diamond cubic silicon, migration of the Zr interstitial, path: the lowest for long-range travel, charge +1 | r2SCAN meta-GGA (remark: a change of spin could lower the barrier; this method missed its lab check) | energy barrier to migration with the cell volume changed hydrostatically by -1.5% 2.557 eV | energy barrier to migration with the cell volume changed hydrostatically by +1.5% 2.414 eV | lowest migration barrier over all orientations under -2% biaxial strain in the (001) plane 2.546 eV | lowest migration barrier over all orientations under +2% biaxial strain in the (001) plane 2.276 eV | migration energy at -1% strain under uniaxial stress along [110], most favorable orientation 2.438 eV | migration energy at +1% strain under uniaxial stress along [110], most favorable orientation 2.384 eV
Ta2AlC (space group P6_3/mmc, #194), migration of the W interstitial | RPBE on r2SCAN geometries (remark: not checked against measurements) | migration barrier within the (001) plane 0.99 eV | upper bound on the barrier to 3D long-range migration, E_m 8.50 eV | highest saddle-point energy along the W diffusion path relative to bulk W 4.10 eV
ruthenium (space group P6_3/mmc, #194), (0001) cleavage through a layer of interstitial C, 3.95 C atoms/nm² (1 per 4 primitive surface cells), charge-neutral supercell, cleaved between atomic layers 2.13 Å apart, C on the relaxed cleavage surface | r2SCAN meta-GGA | E_vac − E_F (of the face with C) 5.5 eV
(101) surface of α-cristobalite SiO2 with a single-silanol density of 4.9 nm⁻², surface O atom (bonded to H and Si, and to Hf of the adsorbate; level with the adsorbate-free surface's top heavy atom) beside the adsorbed product of the step Hf-O-H* + HfCl4 → Hf-O-HfCl3* + HCl (earlier: HfCl4 binds at O-H and loses Cl as HCl, then H2O replaces the grafted group's Cl with OH, releasing HCl (three times)), at a coverage of 0.61/nm² | HSE06 ΔSCF on r2SCAN+rVV10 geometries (remark: its lab check passed, but had no case like this; the product may have lower forms) | BE(O 1s) relative to E_vac of the surface prior to adsorption (single-line experimental calibration) 539.86 eV | E_B(O 1s) − E_B(substrate O 1s) 1.91 eV